Computed values

SmIr3B (Pm-3m) was studied in WC, where its DOS within ~0.2 eV of E_F equals 1.779 states/eV per atom, its spin polarisation in the vicinity of the Fermi level equals 71.14 % and its largest atomic spin magnetic moment equals 5.226 Bohr magnetons.
Within PBEsol, Pd2In3 (P-3m1) (+2.4% biaxial strain in the (0001) plane, other dimensions held) is found to have a DOS within ~0.2 eV of E_F of 0.312 states/eV per atom and an average in-plane stress (tensile positive) of 4.864 GPa.
V6WFe (Amm2) was studied in PBEsol, where its DOS within ~0.2 eV of E_F equals 1.073 states/eV per atom, its Voigt–Reuss–Hill shear modulus equals 57.01 GPa, its polycrystalline Young's modulus (Hill) equals 157.8 GPa, its VRH Poisson's ratio equals 0.384, its v_L (polycrystal) equals 5.852 km s⁻¹ and its aggregate shear-wave velocity V_S equals 2.541 km s⁻¹.
Within PBEsol, Sc4SnSe3 (Cmmm) is found to have a DOS within ~0.2 eV of E_F of 0.463 states/eV per atom.
Within r2SCAN+D3(BJ), Hf2VS6 (R-3) (at 2 GPa) (remark: doubtful) is found to have a DOS within ~0.2 eV of E_F of 0.359 states/eV per atom.
RbNbBr3 (P63/mmc) was studied in PBEsol (remark: doubtful: a missing or small moment may come from starting with too little spin, or none), where its DOS within ~0.2 eV of E_F equals 0.128 states/eV per atom.
hexagonal close-packed Sn was studied in r²SCAN, where its DOS within ~0.2 eV of E_F equals 0.491 states/eV per atom and its average v_F equals 13.00 10⁵ m/s.
Y2Li2In (P4/mbm) (on the lattice of Y2Cu2In) was studied in r²SCAN, where its DOS within ~0.2 eV of E_F equals 1.146 states/eV per atom.